Calculated properties

reaction Sc(N(CH3)2)3* → Sc(CH3NCH2)(N(CH3)2)2* + H* on Al/Sc-terminated Al3Sc(111) precovered with 15.3 Al per nm², 2.03 nm² surface supercell by harmonic transition-state theory on r²SCAN+rVV10//rev-vdW-DF2 (remark: the same calculation in rev-vdW-DF2 missed its lab check on clean surfaces' barriers; the barrier may be far too high, as the path may not begin at the reactant's lowest pose; the surface itself rearranges; only an estimate, as no saddle converged; may be too fast, as any rise to the separated fragments isn't counted) => log₁₀ of the surface reaction probability per collision from the gas phase at 300 °C 0.0
o-HfO₂ in Pca2₁, N–Al defect pair (NO–AlHf), charge +3, spin 1/2, on the O site with 3 Hf at a mean 2.10 Å, about C1 symmetry, nucleus: Al with 4 O at 1.79 to 1.89 Å, 1 N at 1.95 Å and 2 Hf at 2.89 to 2.91 Å, part of the defect, 1.95 Å from the atom with the most spin by HSE06 (remark: the electron may be partly the host's own; the isotropic part lacks core polarization) => ²⁷Al principal hyperfine constant A_ii (smallest in magnitude) 26.3 MHz, ²⁷Al principal hyperfine constant A_ii (middle in magnitude) 26.9 MHz, ²⁷Al principal hyperfine constant A_ii (largest in magnitude) 42.3 MHz